According to PBE0, cubic AlSb (space group F-43m) has a computed minimum direct band gap of 2.754 eV. Experimentally, AlSb (F-43m) has a smallest direct gap of 2.2 eV (Gamma-point gap). According to GGA-PBEsol, orthorhombic BiAgZn2O4 (space group Pmc21) (under biaxial strain of +3% in the (001) plane) has a volume per atom of 14 A^3/atom. According to GGA-PBE, trigonal BiSrSbO6 (space group P312) has a low-frequency dielectric constant of 11. At the r²SCAN+rVV10 level, hexagonal PbSiC2 (space group P-6m2) shows a volume per atom of 18 A^3/atom. At the GGA-PBE level, orthorhombic GaCoY (space group Pnma) shows a volume per atom of 18 A^3/atom. According to LDA, orthorhombic Ni3Fe2Mn (space group Pmma) has an average DOS within approximately ±0.4 eV of the Fermi level of 0.953 states/eV per atom, a spin polarisation near the Fermi level of -28.75 % and a largest local spin magnetic moment μ_spin of 3.225 μ_B. At the HSE06@PBE level, SnSiO4 (space group C2) (+2% uniaxial strain along [001]) shows a computed minimum direct band gap of 4.826 eV. According to PET-OMat-S (machine-learned potential), tetragonal V2SiN (space group P4/mmm) (remark: not the ground state) has a lowest q = 0 optical phonon frequency ν_opt (minus sign if imaginary) of -293.4 1/cm. At the GGA-PBEsol level, orthorhombic ordered Sn0.5Ge0.5ScSbS4 (space group C222) (remark: doubtful: the gap is so narrow that the bands may be inverted) shows an electron band mass of 0.20 m_e. According to GGA-PBEsol, orthorhombic ordered Sc0.5In0.5N (space group Pmn21) has a hole effective mass m_h* harmonically averaged over directions of 1.097 m_e, a G_VRH of 45.94 GPa, a Hill Young's modulus E_H of 124.3 GPa, a Poisson's ratio (Voigt–Reuss–Hill average) of 0.353 and an aggregate compressional wave velocity V_P of 6.200 km s⁻¹. At the GGA-PBEsol level, orthorhombic ordered Sc0.5In0.5ZrN2 (space group Cmmm) shows a formation enthalpy of -1.4 eV/atom. At the WC level, rhombohedral AlInO3 (space group R-3) shows an electron band mass of 0.26 m_e. According to r²SCAN, Li8HfO6 (space group R-3) has a computed band gap of 6.1 eV. According to GGA-PBEsol, Sc2GaAlO6 (space group R3) (+3% biaxial strain in the (0001) plane, other dimensions held) (remark: doubtful) has a hole effective mass m_h* harmonically averaged over directions of 1.099 m_e. According to LDA, trigonal ZrSiC2 (space group P3m1) has a formation enthalpy of 0.0 eV/atom. At the SevenNet-l3i5 (machine-learned potential) level, monoclinic ordered In0.5Ga0.5P0.75Sb0.25 (space group Cm) shows a Debye temperature from elastic constants of 285.7 K.